First-principles data

Q: What does PBEsol give for ordered CoNiGe0.5Si1.5 (#6) (-1.5% biaxial strain in the (100) plane)?
A: The density of states within about 0.2 eV of the Fermi level is 0.340 states/eV per atom, the energy relative to the unstrained cell is 4.605 meV/atom and the mean in-plane stress, positive in tension is -4.016 GPa.

Task: estimate the PBE result for Pt3NiGeSi3 (#6) (at 5 GPa).
Answer: density of states within about 0.2 eV of the Fermi level 0.269 states/eV per atom

Q: What does PBEsol give for NiAg9 (#187)?
A: The density of states within about 0.2 eV of the Fermi level is 0.428 states/eV per atom, the spin polarisation near the Fermi level is -13.31 % and the largest spin moment on one atom is 0.230 μB.

Task: estimate the PBEsol result for ordered Hf0.5Zr0.5N (#123) (-1% uniaxial strain along [100]).
Answer: density of states within about 0.2 eV of the Fermi level 0.304 states/eV per atom, mean Fermi velocity 10.21 10⁵ m/s, energy relative to the unstrained cell 1.337 meV/atom and uniaxial stress, positive in tension -3.609 GPa